4H-silicon carbide, tantalum incorporated on the silicon sublattice, 4H polytype, charge 0, spin 1/2, on the quasi-cubic site of Si, about C1 symmetry, nucleus: Si with 4 C at 1.85 to 1.89 Å, 3.18 Å from the atom with the most spin, mean of 2 alike / r2SCAN on HSE06 geometries (remark: not fully relaxed) / net spin within the atom's Voronoi cell 0.013 electrons
m-hafnium oxide, complex formed by nitrogen incorporated on the oxygen sublattice and a copper interstitial defect, charge +1, spin 1/2, on the O site with 3 Hf at a mean 2.08 Å, about C1 symmetry, nucleus: Hf with 6 O at 2.05 to 2.25 Å, 1 N at 2.10 Å and 1 Cu at 2.52 Å, 2.52 Å from the atom with the most spin / DD-PBE0 on HSE06 geometries / net spin within the atom's Voronoi cell 0.001 electrons
diamond cubic Si in Fd-3m, Au on Si's site next to Ga on Si's site, charge 0, spin 1, about C3v symmetry, nucleus: Si with 4 Si at 2.36 to 2.37 Å, 5.82 Å from the atom with the most spin, mean of 3 alike / r2SCAN on HSE06 geometries (remark: the ground state is unsure) / net spin within the atom's Voronoi cell 0.020 electrons